Simulation summary

When beta-silicon nitride (pressure: 10 GPa) is calculated with WC, the electron effective mass m* is 0.49 mₑ. In the lab, Si3N4 (amorphous) shows an electron mass of 0.5 m_e (film, approximate value).
We ran r2SCAN on Sr2MgWO6 (I4/m) (+1% uniaxial strain along [001]) and found that its electron effective mass m* is 1.23 mₑ.
We ran PBE+D3(BJ) on Na4GeO4 (P-1) and found that its electron effective mass m* is 0.40 mₑ.
We ran vdW-DF-C09 on AlIn$_3$P$_2$As$_2$ (Cm) ((001) in-plane biaxial strain of -2%) and found that its electron effective mass m* is 0.07 mₑ.
We ran GLLB-SC on antifluorite potassium selenide (Fm-3m) and found that its electron effective mass m* is 0.41 mₑ.
We ran optB88-vdW on antifluorite sodium oxide and found that its electron effective mass m* is 0.33 mₑ.
We ran GFN1-xTB (tight binding) on CuAgCl$_2$ (R3m) and found that its electron effective mass m* is 0.69 mₑ.
We ran r2SCAN on SiC (silicon carbide) (P3m1) and found that its electron effective mass m* is 0.35 mₑ. Experiment gives SiC (α, P63mc) an electron mass of 0.6 m_e (averaged effective mass).
When Mg4SSeTe2 (Pm, #6) (P = 1.5 GPa) is calculated with PBE+D3+SOC, the electron effective mass m* is 0.21 mₑ.
When In3Al2N5 (R3m) is calculated with r2SCAN, the electron effective mass m* is 0.12 mₑ.
We ran r2SCAN on GaAlO$_3$ (R32) and found that its electron effective mass m* is 0.33 mₑ.
We ran r2SCAN on rutile tin dioxide (pressure: 8 GPa) and found that its electron effective mass m* is 0.22 mₑ. Experimentally, SnO2 (P42/mnm) at ambient pressure has an electron mass of 0.3 m_e (density-of-states).
When SnGe$_4$Si$_7$ (Cm) (uniaxial ε_[010] = +2.25%, ε$_⊥$ = 0) is calculated with PBE (remark: doubtful: the gap is so narrow that the bands may be inverted), the electron effective mass m* is 0.12 mₑ.
We ran PBE on TiZrCa$_2$O$_6$ (R3m) and found that its electron effective mass m* is 1.13 mₑ.
When Al$_3$GaIn$_2$P$_2$N$_4$ (P1) (+3.6% biaxial strain in (001), no Poisson relaxation) is calculated with PBE, the electron effective mass m* is 0.12 mₑ.
When Ga4TeSe2S (Cm) is calculated with PBE (remark: doubtful), the electron effective mass m* is 0.20 mₑ.
We ran PBEsol+D3(BJ) on CsNC (Amm2) and found that its electron effective mass m* is 0.66 mₑ.
When GeZrO4 (P21/m) (+1% uniaxial strain along [010]) is calculated with PBEsol, the electron effective mass m* is 1.25 mₑ.
We ran PBE on Ta$_3$Mg$_2$NaO$_{10}$ (P4/mmm) and found that its electron effective mass m* is 0.55 mₑ.
When CdZn3Se4 (Amm2) is calculated with PBEsol, the electron effective mass m* is 0.08 mₑ.
We ran PBEsol on In2GeSiO7 (Cm) (-3% uniaxial strain along [100], other dimensions held) and found that its electron effective mass m* is 0.31 mₑ.
When SnPbO$_2$ (P4mm) (uniaxial strain ∥ [110]: +1.5%) is calculated with rev-vdW-DF2, the electron effective mass m* is 0.29 mₑ.
When Ge$_2$BiAsTe$_5$ (P3m1) is calculated with LDA (remark: doubtful: the gap is so narrow that the bands may be inverted), the electron effective mass m* is 0.10 mₑ.
When AlIn$_5$N$_6$ (P31m) is calculated with vdW-DF-cx (remark: doubtful: the gap is so narrow that the bands may be inverted), the electron effective mass m* is 0.04 mₑ.